Simulation summary

La5Se5S in C2/m by r²SCAN+rVV10 => ρλ along the worst axis 37.7 ×10⁻¹⁶ Ω m²
Ca2AgAu3Sn4 in P-4m2 by DFT (r2SCAN) => ρλ along the worst axis 18.1 ×10⁻¹⁶ Ω m²
Y2MgZr3N6 in C2/m by DFT (r2SCAN) => ρλ along the worst axis 17.7 ×10⁻¹⁶ Ω m²
ZrPd3Ge2 in Pmc2_1 by DFT (r2SCAN) => ρλ along the worst axis 25.9 ×10⁻¹⁶ Ω m²
FeNiIr2 in I-4m2 by DFT (r2SCAN) => ρλ along the worst axis 12.1 ×10⁻¹⁶ Ω m², degree of transport spin polarisation 23 %
Yb3Si5 in P-62m by DFT (r2SCAN) => ρλ along the worst axis 21.7 ×10⁻¹⁶ Ω m²
Sc12Cu5Sn in Immm by DFT (r2SCAN) => ρλ along the worst axis 71.7 ×10⁻¹⁶ Ω m², degree of transport spin polarisation 2 %
Ba3Sr3Ag2Au in P-62m by DFT (r2SCAN) => ρλ along the worst axis 40.4 ×10⁻¹⁶ Ω m², degree of transport spin polarisation -18 %
Al2Ti5N3 in R-3m by DFT (r2SCAN) => ρλ along the worst axis 29.6 ×10⁻¹⁶ Ω m²
Y2PSe in I41/amd by DFT (r2SCAN) => ρλ along the worst axis 25.4 ×10⁻¹⁶ Ω m²
Tc2P3 in C2/m by DFT (r2SCAN) => ρλ along the worst axis 62.5 ×10⁻¹⁶ Ω m²
YNiIrGe2 in P4/nmm by DFT (r2SCAN) => ρλ along the worst axis 39.7 ×10⁻¹⁶ Ω m²
PdPtCuAl in Pmmm by DFT (r2SCAN) => ρλ along the worst axis 26.4 ×10⁻¹⁶ Ω m²
NbNi4Al3 in R-3m by DFT (r2SCAN) => ρλ along the worst axis 15.3 ×10⁻¹⁶ Ω m²
Ag2ReCl7 in C2/c by r²SCAN+rVV10 => ρλ along the worst axis 227 ×10⁻¹⁶ Ω m², degree of transport spin polarisation 100 %
Mg3Ni2Ge3 in Cmcm by DFT (r2SCAN) => ρλ along the worst axis 21.7 ×10⁻¹⁶ Ω m²